Simulation summary

crystal, space group, functional, remark, formation energy per atom [eV per atom]
RuCo2Rh3Al6, Pmm2, BLYP, doubtful: it includes the strain energy of another functional's geometry, -0.83